Calculated properties

[r²SCAN with a full core hole] a-InGaZnO4 model prepared by cooling at 3 K/ps, O atom (neighbours Ga at 1.96 Å (which has 4 O), In at 2.09 Å (5 O), In at 2.17 Å (5 O), Zn at 2.25 Å (5 O); 1.8 Å from the defect) at an O vacancy (charge +2; the missing O was bonded to 2 In and 1 Ga; nearest metals In at 2.0 Å, Ga at 2.1 Å, Ga at 2.5 Å, In at 2.7 Å and Ga at 3.3 Å), 1 eV line broadening, absolute energy scale set by the measured peak of ZnO (remark: such values missed their lab check; a learned potential made the glass): leading-edge position of the O K-edge XAS at σ_abs = 0.25 Mb = 531.91 eV, normalized first moment of the O K-edge XAS spectrum over 528–548 eV = 538.54 eV, energy of the 1st of 2 peaks in the oxygen K-edge X-ray absorption spectrum = 533.5 eV, O K-edge absorption peak energy (2nd of 2 peaks) = 541.3 eV